Simulation summary

- CaAl (Cmcm): r2SCAN meta-GGA formation enthalpy -0.27 eV per atom
- Cd2TeSe (R3m, No. 160): r2SCAN+rVV10 mean Cd Bader volume 23.4 Å³, mean Te Bader volume 42.8 Å³, mean Se Bader volume 36.1 Å³
- Cs2Cu3TiF12 (P21/c, No. 14): r2SCAN meta-GGA G 19.6 GPa, E-modulus 49.1 GPa, negative ratio of transverse to axial strain 0.25, theoretical density 4.29 g/cm^3, bulk modulus 31.4 GPa, universal anisotropy factor A_U 0.35
- LaPdIn5 (P4/mmm, No. 123): r2SCAN meta-GGA perceptual lightness L* 85, a* 1, color parameter b* 3, CIELAB chroma 3
- C8H5NO3 (P21/c, No. 14): r2SCAN+rVV10 effective mass of holes at 14° to the a-axis 2.9 m_e, m_h* (14° from c*) 7.7 m_e, hole eff. mass (b direction) 14 m_e
- VRu3 (P63/mmc, No. 194): r2SCAN meta-GGA bulk modulus B 293 GPa
- Pt2B (P21/c): r2SCAN meta-GGA volume 13.0 Å³ per atom
- Mo2CrB2 (P4/mbm, No. 127): r2SCAN meta-GGA electron occupation of the 4d subshell per molybdenum atom 5.1, occupied Mo 4d band center relative to the Fermi level -3.70 eV, electron occupation of the 3d subshell per chromium atom 5.0, occupied Cr 3d band center relative to the Fermi level -2.44 eV, electron occupation of the 2p subshell per boron atom 2.5, occupied B 2p band center relative to the Fermi level -4.67 eV
- Sc3Ir2Zn (P4/mmm): r2SCAN meta-GGA G 72.3 GPa, E-modulus 183 GPa, negative ratio of transverse to axial strain 0.27, theoretical density 9.42 g/cm^3, bulk modulus 131 GPa, universal anisotropy factor A_U 0.22
- V2Cl3F (C2/m, No. 12): r2SCAN+U+rVV10 Néel point 49 K, magnetic transition temperature (MFA) 188 K, Curie-Weiss temperature θ_CW -303 K
- Cs2K3TlF6 (C2/m, No. 12): r2SCAN meta-GGA electron effective mass along b 0.40 m_e, electron m* at 19° relative to the a–b plane normal 44 m_e
- MgCrPd6 (P4/mmm, No. 123): r2SCAN meta-GGA volume 14.9 Å³ per atom
- Ba(H2Se)(SeH)2 (Pmc21): r2SCAN+rVV10 hole DOS effective mass 2.8 m_e, valence band effective density of states N_v at 300 K 1.2e+20 cm⁻³, valence-band separation E_v1 − E_v2 0.00 eV
- La5Ru3In2 (I213): r2SCAN meta-GGA plasma energy 1.60 eV, root mean square (RMS) electron velocity on the Fermi surface 1.77 ×10⁵ m/s, λ × ρ_0 37.7 ×10⁻¹⁶ Ω m²
- K2Mg(H2P2O7)2·2H2O (P-1, No. 2): r2SCAN meta-GGA mean Bader charge on potassium atoms 0.91 e, mean Bader charge on magnesium atoms 1.78 e, mean Bader charge on hydrogen atoms 0.65 e, mean Bader charge on phosphorus atoms 3.87 e, mean Bader charge on oxygen atoms -1.52 e
- lithium trivanadate (P21/m, No. 11): r2SCAN meta-GGA electron effective mass along b 0.88 m_e, electron effective mass m_e* at 23° to [101] 41 m_e
- hexagonal close-packed lithium metal: r2SCAN meta-GGA ε_2^inter(0.5 eV) 0.02, ε_2^inter(0.75 eV) 0.05, ε_2^inter(1 eV) 1.6, ε_2^inter(1.25 eV) 6.6, ε_2^inter(1.5 eV) 3.3, ε_2^inter(2 eV) 1.1
- RbNaPtP2 (Cmcm): r2SCAN meta-GGA valence-band separation E_v1 − E_v2 0.92 eV
- La3Au4Ga4 (Immm, No. 71): r2SCAN meta-GGA density of states at the Fermi level with spin-orbit coupling 0.62 per eV per atom
- ZnRuTeO6 (P42nm, No. 102): r2SCAN shifted to the HSE06 gap n_o(589 nm) 2.48, refractive index at 589 nm for light polarized along c 2.82
- K6TeBr4 (Cmcm): r2SCAN+rVV10 electron occupation of the 3p subshell per potassium atom 6.0, K 3p-band center vs. VBM (occupied states) -14.15 eV, electron occupation of the 5s subshell per tellurium atom 1.8, Te 5s-band center vs. VBM (occupied states) -9.12 eV, electron occupation of the 5p subshell per tellurium atom 5.4, Te 5p-band center vs. VBM (occupied states) -0.70 eV
- ScRu2Ga (P4/mmm, No. 123): r2SCAN meta-GGA principal component of the electric field gradient at the scandium site -0.43 ×10²¹ V/m², η of the EFG at Sc 0.00, absolute value of the nuclear quadrupole coupling constant of scandium 2.31 MHz, max. NQR freq. (Sc) 0.495 MHz, principal component of the electric field gradient at the ruthenium site 0.62 ×10²¹ V/m², η of the EFG at Ru 0.00
- Sc2ZrInO (P4/mmm, No. 123): r2SCAN meta-GGA wavelength at the reflectance minimum 530 nm, reflectivity at the bottom of the spectral dip 50 %
- Rb2AgCl3F (Immm, No. 71): HSE06 hybrid DFT size of the largest magnetic moment inside any silver atomic sphere 0.44 μ_B, size of the largest magnetic moment inside any fluorine atomic sphere 0.17 μ_B, size of the largest magnetic moment inside any chlorine atomic sphere 0.13 μ_B
- Nb6RhPd (I4/mmm, No. 139): r2SCAN meta-GGA electron occupation of the 4d subshell per niobium atom 4.2, occupied Nb 4d band center relative to the Fermi level -2.19 eV, electron occupation of the 4d subshell per rhodium atom 8.2, occupied Rh 4d band center relative to the Fermi level -3.13 eV, electron occupation of the 4d subshell per palladium atom 9.1, occupied Pd 4d band center relative to the Fermi level -4.01 eV
- InNpBr4 (C2/c, No. 15): r2SCAN+rVV10 μ_0M_s 0.22 T
- VCo6Si (P4/mmm, No. 123): r2SCAN meta-GGA real part of the dielectric function at 633 nm -6.3, imaginary part of the dielectric constant at a wavelength of 633 nm 34
- MgMnZrS4 (Imma, No. 74): r2SCAN meta-GGA convex hull distance ΔE_hull 45 meV/atom, cohesive energy 4.73 eV per atom, theoretical density 3.29 g/cm^3
- KNaZn2P2 (P-3m1, No. 164): r2SCAN + SOC SOC-corrected r2SCAN band gap 1.47 eV
- Cs2CaNiCl6 (R-3m, No. 166): r2SCAN+U+rVV10 mean Cs Bader volume 36.8 Å³, mean Ca Bader volume 12.5 Å³, mean Ni Bader volume 10.2 Å³, mean Cl Bader volume 30.4 Å³
- La12Ni6Sn (Im-3, No. 204): r2SCAN meta-GGA closest Ni–Ni contact distance 2.56 Å, first-neighbor distance r(La–Ni) 2.76 Å, first-neighbor distance r(La–Sn) 3.69 Å
- YPt3Zn2 (P63/mmc, No. 194): r2SCAN meta-GGA DOS at the Fermi level 0.39 per eV per atom